CmPdBi (space group F-43m) was studied in r2SCAN+rVV10, where its shortest Cm–Pd bond length equals 2.92 angstrom and its shortest Pd–Bi distance equals 2.92 angstrom. Sc3Cu (space group Immm) was studied in DFT (r2SCAN), where its shortest Sc–Cu distance equals 2.71 angstrom. Within r2SCAN+rVV10, TlHoTe2 (space group R-3m) is found to have a shortest Ho–Te distance of 3.07 angstrom and a shortest Tl–Te distance of 3.43 angstrom. orthorhombic PtV2N (space group Cmcm, No. 63) was studied in DFT (r2SCAN), where its shortest V–N distance equals 1.97 angstrom and its shortest V–Pt distance equals 2.60 angstrom. Within DFT (r2SCAN), LaPd2Ga (space group R-3m) is found to have a shortest Pd–Ga distance of 2.62 angstrom and a shortest La–Pd distance of 3.08 angstrom. Within DFT (r2SCAN), orthorhombic Ir2SrSi2 (space group Fddd, No. 70) is found to have a shortest Ir–Si distance of 2.33 angstrom and a shortest Sr–Si distance of 3.20 angstrom. Within r2SCAN+rVV10, tetragonal Ca2Ge2Bi (space group P4/mbm, No. 127) is found to have a Ge–Ge nearest-neighbor distance of 2.47 angstrom, a shortest Ge–Bi distance of 3.06 angstrom and a shortest Ca–Ge distance of 3.13 angstrom. Within r2SCAN+rVV10, LaAgSb2 (space group P4/nmm) is found to have a shortest Ag–Sb distance of 2.87 angstrom, a Sb–Sb nearest-neighbor distance of 3.10 angstrom and a shortest La–Sb distance of 3.27 angstrom. Within r2SCAN+rVV10, CdS (space group I4/m) is found to have a shortest Cd–S distance of 2.47 angstrom. tetragonal Sr8As5H (space group I-4, No. 82) was studied in r2SCAN+rVV10, where its shortest Sr–As distance equals 3.05 angstrom and its shortest Sr–H distance equals 3.10 angstrom. Within DFT (r2SCAN), monoclinic RhMg2Li3O6 (space group C2/m, No. 12) is found to have a shortest Rh–O distance of 1.94 angstrom, a shortest Mg–O distance of 2.06 angstrom and a shortest Li–O distance of 2.09 angstrom. Within r2SCAN+rVV10, monoclinic Ag2RbBr6 (space group C2/m, No. 12) is found to have a Br–Br nearest-neighbor distance of 2.34 angstrom, a shortest Ag–Br distance of 2.53 angstrom and a shortest Rb–Br distance of 3.40 angstrom.